Simulation summary

At the r²SCAN+rVV10 + spin-orbit coupling level, Zn_ad on free-standing ML 2H-WS2 (remark: such values missed their lab check) shows a transition level above valence band (+1/0) of -0.14 eV, a transition level below conduction band (+1/0) of 1.86 eV and a transition level relative to the vacuum level (+1/0) of -5.87 eV.
At the harmonic transition-state theory on r²SCAN+rVV10//rev-vdW-DF2 level, Ir–CF3C(O)CC(CF3)O bond cleavage in Ir(CF3C(O)CC(CF3)O)(CO)2*, yielding Ir(CO)2* and CF3C(O)CC(CF3)O*, on Ir(100) (remark: the same calculation in rev-vdW-DF2 missed its lab check on barriers) shows a log10 of the forward rate constant in s⁻¹ (200 °C) of 10.9, a log10 of the forward rate constant in s⁻¹ (300 °C) of 11.2, a log10 of the forward rate constant in s⁻¹ (400 °C) of 11.5 and a log10 of the backward rate constant in s⁻¹ (300 °C, per site at unit coverages) of 4.7.
At the rev-vdW-DF2//r²SCAN+rVV10 level, the reaction Pb(TMEDA)* + 2 F* → Pb vacancy + PbF2(TMEDA)(g) (TMEDA = tetramethylethylenediamine) at a top Pb atom (originally bonded to 7 F) on β-PbF2(111) (1.35 nm² cell) (remark: not checked against measurements; the vacancy's form may be peculiar to r2SCAN+rVV10) shows a desorption energy of the etch product of 2.98 eV.
According to binary-encounter-Bethe (BEB) theory on G0W0 levels//ωB97X-D3(BJ), gaseous Ga(NEtMe)3 (name: tris(ethylmethylamido)gallium) (remark: not checked against measurements) has a total electron-impact ionization cross section at 8 eV of 0.0542 Å², a total electron-impact ionization cross section at 10 eV of 1.02 Å², a total electron-impact ionization cross section at 12 eV of 2.22 Å², a total electron-impact ionization cross section at 15 eV of 5.81 Å², a total electron-impact ionization cross section at 20 eV of 14.1 Å² and a total electron-impact ionization cross section at 30 eV of 26.1 Å².
According to RPBE//r²SCAN+rVV10, the reaction O-SiH2(NEt2)* + OH → O-SiH(NEt2)(OH)* + H (ligand's substitution by a radical; following O-H* + SiH2(NEt2)2 → O-SiH2(NEt2)* + HNEt2; the grafted Si is bonded to one O of the surface) on α-cristobalite SiO2(101) surface with a single-silanol density of 4.9 nm⁻² (surface supercell of 1.63 nm²) (remark: not checked against measurements; includes a rearrangement after desorption) has a desorption energy of the gaseous product of -0.07 eV.
According to DD-PBE0 on HSE06 geometries, Al on Ga's site next to Fe on Ga's site in beta-Ga2O3 (C2/m) (charge +1, spin 2, on the Ga site with 6 O at a mean 2.00 Å and the Ga site with 6 O at a mean 2.00 Å, about C1 symmetry, nucleus: O with 1 Fe at 1.86 Å, 1 Ga at 1.90 Å and 1 Al at 1.99 Å, 1.86 Å from the atom with the most spin) (remark: the ground state is unsure; the sign means little, as η is near 1) has a quadrupole coupling eQVzz/h of ¹⁷O of 5.83 MHz.
According to DFT (r2SCAN), interstitial Si near the interface of SiO2 on Si(001) (model 3) (5.4 Å into the Si from interface 1, bonded to 4 Si at charge +2, bonded to 4 Si at charge -1, Fermi level at the VBM of Si, against Si) (remark: one site in one model; the defect moves or rebonds away from this site; not checked against measurements) has a formation energy (charge 0) of 3.99 eV and a formation energy (charge -1) of 4.94 eV.
According to a mean-field microkinetic model on optB88-vdW//rev-vdW-DF2 (worse than guessing on published processes), thermal ALD of WSi2 on Si-terminated tetragonal WSi2(112) using W(CO)6 and then SiH2I2 (doses: 10 Pa for 2 s then 100 Pa for 10 s, with 5 s purges) (remark: this model missed its lab check; growth from the precursor alone may be false; the model has no sink for the precursor's carbon, so any that stays limits growth; saturation is unsure, as dense layers rebuild the surface; unlimited, CVD-like growth from an endless supply of gas, off the film's composition; not yet steady) has a net W growth per cycle (400 °C) of 16 atoms/nm².
According to DFT (r2SCAN), an O atom (bonded to 4 Zn; 3.23 Å from the defect) at an O vacancy (charge +2; the missing O was bonded to 4 Zn; nearest metals Zn at 2.1 Å, Zn at 2.6 Å, Zn at 2.7 Å, Zn at 2.8 Å and Zn at 3.4 Å) in amorphous oxide of Ga and Zn in the atomic ratio 1:5 (remark: not checked against measurements; a learned potential made the glass; without the cell's charged background, about 0.2 eV higher per unit of positive charge; with the core hole its sign may differ) has an initial-state O 1s binding-energy shift (relative to its element's mean in the defect-free film) of -0.05 eV and an initial-state O 1s binding-energy shift (relative to the same atom without the defect) of 0.12 eV.
According to HSE06 on r²SCAN geometries, an O atom (neighbours Ga at 1.85 Å (which has 4 O), In at 2.08 Å (5 O), In at 2.19 Å (6 O); 2.56 Å from the defect) at interstitial H (charge -1; as H on metal; nearest metals Ga at 1.5 Å, Ga at 2.8 Å, Ga at 3.0 Å, Ga at 3.3 Å and In at 3.4 Å) in amorphous In-Ga oxide (In:Ga = 1:2) (remark: such values missed their lab check; a learned potential made the glass; usually not the lowest form at this charge) has a quadrupole coupling C_Q of ¹⁷O of 5.63 MHz and a field-gradient asymmetry η of 0.62.
According to r²SCAN+rVV10//rev-vdW-DF2, the fragmentation of surface-bound Al(CH3)3 into Al(CH3)2 and CH3 adsorbates on Al-terminated RuAl(100) after preadsorption of 22.3 × 10¹⁴ Ru atoms/cm² (A = 1.07 nm²) (remark: this method puts whole depositions too far uphill; the program warned about an electronic state; an adsorbed state may be short-lived; it may split as it lands; the surface itself rearranges; the layer rearranges into a lower form than its reference; the layer has a lower arrangement that the search missed; the layer is metastable) has a reaction energy (each species adsorbed separately) of -0.39 eV.
According to PBEsol on HSE06 geometries, the gallium–titanium complex (Ga_Si–Ti_Si) in 4H-silicon carbide (4H polytype, charge 0, spin 1/2, on the hexagonal site of Si and the quasi-cubic site of Si, about Cs symmetry, nucleus: Si with 4 C at 1.88 to 1.90 Å, 1.88 Å from the atom with the most spin, mean of 2 alike) (remark: probably depends on the cell's size) has a net spin on the atom (in its Voronoi cell) of 0.009 electrons.
According to ωB97M-V//r²SCAN+rVV10, the etch step *Ga + *OH + HCl(g) + H2O(g) → *Ga-Cl + H2O(g) + H2O(g) (HCl turning OH into H2O, with H2O as the proton's relay) on OH/H-terminated GaAs(110) (OH on every top Ga, H on every top As) (cell area 1.35 nm²) (remark: not checked against measurements; a higher saddle may lie on the way; a lower path may exist; the saddle covers only a later part of the step; the saddle may be that of another motion; the surface is metastable, as it has a lower form) has an activation barrier (from the start of the path) of 0.18 eV and a transition-state energy (relative to the separated reactants) of -1.03 eV.
At the DFT-PBEsol level, a single Hf adatom on Al(110) (remark: the same calculation in r2SCAN+rVV10 missed its lab check on barriers; the adatom is metastable, as it's lower once it enters or rearranges the surface; it may sink or react before it hops) shows a hopping diffusion barrier in the easiest direction of 2.084 eV.
At the DFT-PBEsol level, the band of the C-C stretch of CH bonded to two C and Pt (mixed with the bend of CH bonded to two C and Pt; antisymmetric deformation of CH3 bonded to Pt; the highest in wavenumber of 4 such; one mode per cell) at the reacting site after the step Pt(MeCp)Me3 → C9H15Pt* + H* (Pt(MeCp)Me3 dissociates at a C-H bond of the ring's methyl) on ruthenium(0001) carrying a quarter monolayer of oxygen in hcp hollows, (2×2) (simulation cell of 1.0 nm²) (remark: the product may have lower forms) shows a mean length of the stretching bonds of 1.412 Å.
At the LAK with a full core hole on r²SCAN geometries level, an O atom (neighbours Ga at 1.82 Å (which has 4 O), In at 2.10 Å (4 O), In at 2.14 Å (5 O); 2.39 Å from the defect) at an O vacancy (charge 0; the missing O was bonded to 2 In and 1 Ga; nearest metals Ga at 1.6 Å, In at 1.8 Å, In at 2.5 Å, In at 3.3 Å and In at 3.5 Å) in amorphous In-Ga-Zn-O (In:Ga:Zn = 4:1:1) (broadening = 1 eV, energy calibrated to expt. ZnO peak) (remark: not checked against measurements; a learned potential made the glass) shows a peak cross-section of the O K-edge absorption (1st of 3 peaks) of 1.14 Mb, a peak cross-section of the O K-edge absorption (2nd of 3 peaks) of 0.66 Mb and a peak cross-section of the O K-edge absorption (3rd of 3 peaks) of 0.45 Mb.
According to DFT-PBEsol, amorphous Ti72C18N10 (a-Ti72C18N10) (liquid-quenched) (remark: a learned potential made the glass) has a density of 4.74 g/cm³.
According to optB86b-vdW on r²SCAN geometries, dissolved Zr in RuTi (Pm-3m) (rich limits set by the pure elements or spontaneous vacancies, ignoring other compounds) (remark: the same calculation in r2SCAN missed its lab check; may not be converged with the cell's size; this route is in doubt) has an equilibrium activation energy of diffusion by Ru vacancies, from its most stable site (Ru-rich) of 10.04 eV and an equilibrium activation energy of diffusion by Ru vacancies, from its most stable site (Ti-rich) of 5.46 eV.
At the transition-state theory on PBEsol with r²SCAN+rVV10's prefactor level, an isolated Nb adatom at the A-type step (square microfacet) of Ag(111) (remark: the same calculation in r2SCAN+rVV10 missed its lab check on barriers; the adatom is metastable, as it's lower once it enters or rearranges the surface) shows a rate per path of hopping along the step's foot (25 °C) of 430000 s⁻¹, a rate per path of hopping along the step's foot (100 °C) of 9.9e+06 s⁻¹, a rate per path of hopping along the step's foot (250 °C) of 3.5e+08 s⁻¹ and a rate per path of hopping along the step's foot (400 °C) of 2.6e+09 s⁻¹.
According to r²SCAN on r²SCAN+rVV10 geometries, a Hf atom (bonded to 4 Cl, and to 2 N of the surface) of intact adsorbed HfCl4 on bare (10-10) β-Si3N4 (at a coverage of 0.76/nm²) (remark: partly dissociated, with a bond stretched by over 18%; at best metastable, as a reacted form is lower) has a Bader charge of Hf (ground state) of 2.38 e.
According to ωB97X-D3(BJ), gaseous Co(vtms)(CO)2(NO)⁺ (doublet, cation of: dicarbonyl(nitrosyl)(vinyltrimethylsilane)cobalt) has a shortest Co-C distance (center to ligand) of 1.949 Å, a longest Co-C distance (center to ligand) of 2.327 Å, a Co-N distance of 1.804 Å, a C-Co-C angle of 98 degrees, a smallest C-Co-N angle of 99 degrees and a largest C-Co-N angle of 111 degrees.
According to DFT-PBEsol, atomic site-swapping disorder in Cu2Al3 (P-3m1) (LRO parameter 0.00, ordered = 1, random = 0) (remark: the lattice partly rebuilt itself on relaxing; a cell changed shape, which a film might not allow; not fully relaxed) has a typical distance from Cu to the nearest Cu of 2.50 Å, a typical distance from Cu to the nearest Al of 2.45 Å and a typical distance from Al to the nearest Al of 2.66 Å.
At the DFT (r2SCAN) level, a Ga atom (bonded to 3 O and 1 H; to 4 O without the defect; 1.56 Å from the defect) at an O vacancy with one H 2.9 Å away (charge -1; as H on metal; the missing O was bonded to 1 In and 2 Ga; the metals nearest to the vacant site are Ga at 1.4 Å, Ga at 1.6 Å, In at 2.2 Å, Ga at 2.8 Å and Ga at 3.5 Å) in amorphous In-Ga-Zn-O (In:Ga:Zn = 2:3:1) (remark: such values missed their lab check; a learned potential made the glass; metals trap two of the electrons, and in HSE06 such forms are almost never as stable as charge +1) shows a quadrupole coupling C_Q of ⁷¹Ga of -12.9 MHz and a field-gradient asymmetry η of 0.49.
According to r²SCAN+rVV10//rev-vdW-DF2, SiH2I at Ni-terminated Ni2Si(100) (δ phase, b < a < c axis convention) precovered by 2.9 CH2CHCH2 per nm² (A = 1.05 nm²) (remark: the same calculation in rev-vdW-DF2 missed its lab check on clean surfaces) has a formation energy (against SiH4(g), HI(g) and H2(g)) of -2.01 eV.
At the hybrid DFT (HSE06) level, technetium at the zinc position in ZnO (charge +1, spin 2, about Cs symmetry, nucleus: Tc with 5 O at 2.05 to 2.19 Å, part of the defect and with the most spin) (remark: transition-metal guests' couplings missed their lab check; the orbital term is left out, and may be large) shows a principal ⁹⁹Tc hyperfine value (smallest in size) of -238 MHz, a principal ⁹⁹Tc hyperfine value (middle in size) of -269 MHz, a principal ⁹⁹Tc hyperfine value (largest in size) of -349 MHz and a core-polarization part of the isotropic ⁹⁹Tc hyperfine coupling of -73.9 MHz.
At the detailed balance with unit sticking on r²SCAN+rVV10//rev-vdW-DF2 level, N2 on η2-CuAl(001) with mixed Al/Cu termination (cell axes ordered b < c < a) (remark: the same calculation in rev-vdW-DF2 missed its lab check on binding energies) shows a log10 of the desorption rate constant in s⁻¹ (200 °C) of 12.8, a log10 of the desorption rate constant in s⁻¹ (300 °C) of 13.1 and a log10 of the desorption rate constant in s⁻¹ (400 °C) of 13.2.
At the RPBE on r²SCAN geometries level, Pd migration by the vacancy mechanism in Ti2AlN (P63/mmc) (on Al's site, paired with a vacancy of Al) (remark: the same calculation in r2SCAN missed its lab check; diffusion in real samples may be far faster) shows an activation energy of diffusion with equilibrium vacancies (against bulk Al) of 3.74 eV.
According to DD-PBE0 on HSE06 geometries, the germanium–vacancy complex (Ge_Ga–Va_N) in wurtzite gallium(III) nitride (+1 charge state, S = 1/2, near-C3v symmetry) has a net spin on all the Ga atoms of 0.32 electrons, a net spin on all the Ge atoms of 0.30 electrons and a net spin on all the N atoms of 0.38 electrons.
According to ωB97M-V/SMD//B3LYP-D4, the intermediate in the aqueous cleavage of the Si-O bond of Si(OH)2-O in the ring Si(OH)2O(SiH2O)2 (a cluster model of strained SiO2) by HF2⁻ with NH4⁺ (3 further explicit waters, etchant at 1 mol/L, its parts already together, associative path; at this point: adduct) has a Si-O Wiberg bond order (bond to the leaving group) of 0.67, an intrinsic atomic orbital charge on the central Si of 1.89 e, an intrinsic atomic orbital charge on the leaving O of -1.02 e and a Si-F Wiberg bond order (new bond) of 0.44.
At the LAK on r²SCAN geometries level, MgZnO2 (Pmc21) with In on 6.25% of the Zn sites (1.3×10²¹ cm⁻³) (ordered alloy, periodic array of neutral dopants, at the undoped r2SCAN lattice, no spin-orbit coupling) (remark: the same calculation in HSE06 missed its lab check) shows a Fermi level above the valence band edge of 3.662 eV, a rise of the absorption edge of 0.820 eV, an optical effective mass of the electrons of 0.519 m_e and a unscreened plasma energy of 1.88 eV.
According to hybrid DFT (HSE06), a tantalum atom occupying a hafnium lattice site (Ta_Hf) in HZO (Pc) (polar orthorhombic phase, Hf and Zr in alternate (001) planes, charge -1, spin 1, about C1 symmetry, nucleus: Ta with 7 O at 2.11 to 2.30 Å, part of the defect and with the most spin) (remark: transition-metal guests' couplings missed their lab check; much of the isotropic part may be the PAW potential's error; the PAW potential made test molecules' isotropic parts too large; the orbital term is left out, and may be large; the isotropic part lacks core polarization; in a test radical the isotropic part was over 25% off the all-electron value) has a principal ¹⁸¹Ta hyperfine value (smallest in size) of -402 MHz, a principal ¹⁸¹Ta hyperfine value (middle in size) of -442 MHz and a principal ¹⁸¹Ta hyperfine value (largest in size) of -455 MHz.
At the DFT (r2SCAN) level, antipolar Pbca-Hf0.5Zr0.5O2 with 3.12% of the host cations replaced by zinc and 1.56% of the oxygen sites left vacant to compensate (εxx = εyy = -2% referred to the polar phase's (111) plane, this phase's own lowest-energy orientation, one SQS realization, Zr16Hf15ZnO63) (remark: not checked against measurements) shows an energy relative to the polar Pca21 film of -16.6 meV per formula unit.